Calculated properties

According to PBE0@PBE, Cd3SSe2 (space group Cmc2_1) has a calculated lowest direct band-gap energy E_dir of 2.135 eV.